With mTASK, we obtain for α-Bi2Mo3O12 (geometry: r2SCAN) a calculated band gap of 3.42 eV. In the lab, it shows a band gap of 2.88 eV.

Calculations on fluorite-type SrCl2 (No. 225) with LDA yield a calculated band gap of 5.10 eV. When it is measured, the band gap is 7.5 eV.